Computed values

Within PBEsol, CuMoO4-III (100) (film thickness 4.6 Å) (remark: not the ground state) is found to have a largest single-site spin moment (m_max) of 0.328 μB.

Within LDA, the (001) surface of MoGaO3 [C2/c] (7.8 Å film) (remark: not the ground state) is found to have a largest single-site spin moment (m_max) of 1.594 μB.

Within HISS, NaFeO6I (11-20) [P312] (film thickness 5.0 Å) is found to have a largest single-site spin moment (m_max) of 2.978 μB.

KCrOsO6 (11-20) [P312] (film thickness 7.6 Å) was studied in HSE06 (remark: not the ground state), where its largest single-site spin moment (m_max) equals 1.832 μB.

A neutral Ag-site vacancy (site 2 of 2) in Ag2TlBiCl6 [R3] (supercell of 30 atoms) was studied in mBEEF, where its largest single-site spin moment (m_max) equals 0.126 μB.

Ba3NiO4 [R-3c] was studied in r2SCAN+rVV10, where its largest single-site spin moment (m_max) equals 1.377 μB.

double perovskite LiLa2ReO6 (010) (film thickness 11.3 Å) was studied in r²SCAN (remark: doubtful: differences from other cells or methods may come from unequal k-meshes, smearings or other settings), where its largest single-site spin moment (m_max) equals 1.552 μB.

orthorhombic ErMnO3 (001) (film thickness 5.2 Å) was studied in HSE12s, where its largest single-site spin moment (m_max) equals 3.760 μB.

SrPuO4 [R-3m] was studied in SOGGA, where its largest single-site spin moment (m_max) equals 2.483 μB.

Within HLE17, Mn3ZnF8 [C222] (remark: not the ground state) is found to have a largest single-site spin moment (m_max) of 4.727 μB.

Within HSE06, Ni2P2O7 (110) [C2/m] (film thickness 14.9 Å) (remark: not the ground state) is found to have a largest single-site spin moment (m_max) of 1.787 μB.

Within r2SCAN+rVV10, KMnCO3F [P-6c2] (remark: not the ground state) is found to have a largest single-site spin moment (m_max) of 4.357 μB.